formula  space group  theory  work function φ [eV]
orthorhombic ThOsB4(221) surface  Cmmm, orthorhombic  r2SCAN+rVV10  3.73